Simulation summary

Formula & Theory & Result \\
\hline
amorphous Ti$_{0.33}$(Si,Ge)0.67 contact to Si$_{0.5}$Ge$_{0.5}$ with Ge replaced by Ga at film site 6 (neighbouring atoms 3 Ti, 1 Ge and 2 Si, sample 3) & r2SCAN (VASP, unrelaxed) & segregation energy E$_{seg}$ from the bulk -0.581 eV; change in electron Schottky barrier height 0.0606 eV \\
B substituting for Si in plane 4 (site 4, 4 Si neighbors) at the a-Ti$_{0.50}$Si$_{0.50}$/Si interface, sample 14 & PET-MAD (a learned potential, unrelaxed) & segregation energy E$_{seg}$ from the bulk -0.0364 eV \\